Formula	Symmetry	Method	Result	experimental value
MgCdTe2	Pmc21	HSE06 hybrid DFT	calculated minimum direct band gap 2.42 eV	-
aluminum molybdenum chloride (AlMoCl6)	P-31m, No. 162	r2SCAN+rVV10	cell volume per atom 22.6 A^3/atom	-
(C4H4N2)(C2N2S)2	P-1, No. 2	r2SCAN+D4	calculated Eg 3.48 eV	-
K3Ta3O6(BO3)2	P-62m, No. 189	r2SCAN meta-GGA	mass per unit volume 5.54 g/cm3; atomization energy per atom 6.51 eV per atom	density 5.61 g/cm³ (single crystal, measured density)
calcium manganese oxide (Ca4Mn3O8)	F222, No. 22	r2SCAN+U	calculated Eg 1.40 eV	-
SbCl2F	Ama2, No. 40	r2SCAN+D4	mass per unit volume 3.36 g/cm3; E_compound − E_competing phases 26 meV per atom	-
rhodium oxide (Rh2O3)	R-3m, No. 166	r2SCAN meta-GGA	cell volume per atom 11.1 A^3/atom	-
Ti3NH4	R-3m, No. 166	r2SCAN meta-GGA	ΔEf -0.90 eV per atom	-
Cs2IBr	P4/mmm, No. 123	HSE06 hybrid DFT	cell volume per atom 45.9 A^3/atom	-
scandium cobalt silicide (ScCoSi)	P4/nmm, No. 129	r2SCAN meta-GGA	compression modulus 127 GPa	-
copper magnesium telluride (Cu2MgTe2)	R-3m, No. 166	r2SCAN+rVV10	ΔEf -0.31 eV per atom	-
cesium sodium copper fluoride (Cs2NaCu3F12)	C2, No. 5	r2SCAN meta-GGA	mass per unit volume 4.29 g/cm3; E_compound − E_competing phases -33 meV per atom; atomization energy per atom 3.58 eV per atom	-
SrMn2Bi2	I4/mmm	r2SCAN+rVV10	net magnetic moment μ 0.00 μB per atom	-
Mo2O5	C2/c	r2SCAN+U	highest magnetic moment on any atom 1.09 μ_B; saturation magnetisation μ_0M_s 0.00 T; absolute spin polarisation at the Fermi level 0.0 %; energy by which FM order is favored over the best competing order -5 meV per magnetic atom	-
BaBi2S4	R-3m	r2SCAN+rVV10	net magnetic moment μ 0.00 μB per atom	-
lanthanum gold aluminum germanide (LaAuAl2Ge)	I4mm, No. 107	DFT (PBE)	ΔEf -0.68 eV per atom	-